Computed values

Task: estimate the ωB97X-D3(BJ) result for gaseous MnH(CO)3⁻ (doublet, anion of: tricarbonylhydridomanganese).
Answer: zero-point energy 0.804 eV, lowest harmonic wavenumber 67 cm-1 and highest harmonic wavenumber 2051 cm-1

Task: estimate the ωB97X-D3(BJ) result for gaseous WOCl4(PMe3)⁻ (doublet, anion of: tetrachlorooxo(trimethylphosphine)tungsten).
Answer: zero-point energy 3.376 eV

Q: What does ωB97X-D3(BJ) give for gaseous RhF6⁺ (singlet, in loosely held pieces, cation of: rhodium hexafluoride)?
A: The zero-point energy is 0.357 eV, the lowest harmonic wavenumber is 42 cm-1 and the highest harmonic wavenumber is 1081 cm-1.

Task: estimate the ωB97X-D3(BJ) result for gaseous MoCl2(NMe2)⁻ (quintet, anion of: dichloro(dimethylamido)molybdenum).
Answer: zero-point energy 2.244 eV

Q: What does ωB97X-D3(BJ) give for gaseous AgCl(CO) (name: carbonylchlorosilver)?
A: The zero-point energy is 0.230 eV, the lowest harmonic wavenumber is 68 cm-1 and the highest harmonic wavenumber is 2280 cm-1.

Task: estimate the ωB97X-D3(BJ) result for gaseous Ti(NH2)2(NMe2)⁺ (singlet, cation of: diamido(dimethylamido)titanium).
Answer: zero-point energy 3.622 eV

Task: estimate the ωB97X-D3(BJ) result for gaseous TaF5(OH2)⁻ (doublet, anion of: aquapentafluorotantalum).
Answer: zero-point energy 0.955 eV

Task: estimate the ωB97X-D3(BJ) result for gaseous InCl(NH2)2⁺ (doublet, cation of: diamidochloroindium).
Answer: zero-point energy 1.360 eV, lowest harmonic wavenumber 99 cm-1 and highest harmonic wavenumber 3683 cm-1

Q: What does ωB97X-D3(BJ) give for gaseous Zn(Me-amd)2⁻ (doublet, rearranged, anion of: bis(N,N'-dimethylacetamidinato)zinc) (remark: the ion is at best metastable)?
A: The zero-point energy is 7.104 eV.

Q: What does ωB97X-D3(BJ) give for gaseous RuOF2 (name: difluorooxoruthenium)?
A: The zero-point energy is 0.184 eV.

Q: What does ωB97X-D3(BJ) give for gaseous GaH3(PMe3)⁺ (doublet, in loosely held pieces, cation of: trihydrido(trimethylphosphine)gallium)?
A: The zero-point energy is 3.667 eV.

Task: estimate the ωB97X-D3(BJ) result for gaseous Rh(PH3)⁻ (triplet, anion of: (phosphine)rhodium) (remark: a ground state's spin is unsure; more diffuse functions might bind the anion more).
Answer: zero-point energy 0.713 eV, lowest harmonic wavenumber 380 cm-1 and highest harmonic wavenumber 2342 cm-1